{"compound": "CuMoSi2", "space_group": "No. 15", "method": "DFT (r2SCAN)", "calculated band gap [eV]": 0.00}
{"compound": "Zn2Gd2O5", "space_group": "No. 60", "method": "DFT (r2SCAN)", "E_f [eV atom⁻¹]": -2.71}
{"compound": "MoNi3P5", "space_group": "Pmn21", "method": "r²SCAN+rVV10", "net spin moment [μB per atom]": 0.00}
{"compound": "LaAsSe", "space_group": "C2/m", "method": "r²SCAN+rVV10", "reaction energy for release of solid selenium [eV per Se atom]": 1.77}
{"compound": "AgNaF2", "space_group": "No. 194", "system": "(10-13) surface plane", "method": "DFT (r2SCAN)", "specific surface energy [J/m2]": 0.55}
{"compound": "InCr2Si", "space_group": "No. 38", "method": "DFT (r2SCAN)", "ρ_calc [g/cm^3]": 5.62, "formation energy ΔE_cp relative to the most competing phases [meV/atom]": 311, "cohesive energy per atom [eV atom⁻¹]": 3.35, "D(E_F) [per eV per atom]": 0.52}
{"compound": "Tc3La2O9", "space_group": "No. 74", "method": "hybrid DFT (HSE06)", "calculated E_g^dir [eV]": 2.18, "ρ_calc [g/cm^3]": 6.51, "formation energy ΔE_cp relative to the most competing phases [meV/atom]": 52}
{"compound": "cubic K2CsSb", "method": "hybrid DFT (HSE06)", "calculated band gap [eV]": 1.62, "experiment": "band gap = 1.0 eV"}
{"compound": "Ti2VAl", "space_group": "Cmcm", "system": "(110) surface", "method": "DFT (r2SCAN)", "work function [eV]": 4.13}
{"compound": "CuGe2O5", "space_group": "No. 51", "method": "DFT (r2SCAN)", "ρ_calc [g/cm^3]": 6.15, "formation energy ΔE_cp relative to the most competing phases [meV/atom]": 63, "cohesive energy per atom [eV atom⁻¹]": 4.73}
{"compound": "Al6CuOs3", "space_group": "No. 123", "method": "DFT (r2SCAN)", "volume [Å^3/atom]": 13.6}
{"compound": "CaAl2S4", "space_group": "Pc", "method": "r²SCANh", "E_f [eV atom⁻¹]": -1.61}